DFT results

At the HSE06 hybrid DFT level, a pair made of substitutional titanium on the silicon site and a carbon vacancy in 4H-carborundum (4H polytype, charge -1, spin 1/2, on the hexagonal site of C and the quasi-cubic site of Si, about Cs symmetry, nucleus: C with 4 Si at 1.88 to 1.90 Å, 6.33 Å from the atom with the most spin, mean of 2 alike) shows an isotropic ¹³C hyperfine coupling a of 6.47 MHz, an axial ¹³C hyperfine coupling b (A∥ = a + 2b) of 0.85 MHz, a net spin on the atom (in its Voronoi cell) of 0.009 electrons, a net s spin on the atom (in its PAW sphere) of 0.001 electrons and a net p spin on the atom (in its PAW sphere) of 0.004 electrons.
According to r2SCAN on HSE06 geometries, Cu on C's site in C (Fd-3m) (charge 0, spin 3/2, about Td symmetry, nucleus: C with 3 C at 1.50 Å and 1 Cu at 1.79 Å, 1.79 Å from the atom with the most spin, mean of 4 alike) (remark: in a test radical the isotropic part was over 25% off the all-electron value) has an isotropic ¹³C hyperfine coupling a of 26.9 MHz and an axial ¹³C hyperfine coupling b (A∥ = a + 2b) of 15.5 MHz.